Calculations on CdSe₃Zn₂ [Cc, no. 9] with DD-RSH-CAM with spin-orbit coupling yield a calculated DD-RSH-CAM minimum direct gap minus fundamental gap of 0.00 eV.